{"formula": "2,2,6,6-tetramethyl-3,5-heptanedione (enol) adsorbed on bare W(110)", "case": "coverage 0.67 per nm², intact", "xc": "rev-vdW-DF2", "minimum O-W distance between adsorbate O and surface W [Å]": 2.01}
{"formula": "acetic acid adsorbed on bare monoclinic WO3(001)", "case": "non-dissociative adsorption, θ = 0.92 nm⁻²", "xc": "r²SCAN+rVV10", "minimum O-W distance between adsorbate O and surface W [Å]": 2.20, "shortest H-bond donated by the adsorbate (O–H···O, H···acceptor distance) [Å]": 1.73, "largest change in C-O bond length on adsorption [Å]": -0.050, "largest change in O-H bond length on adsorption [Å]": 0.025, "maximum change in C–C bond length upon adsorption [Å]": -0.015}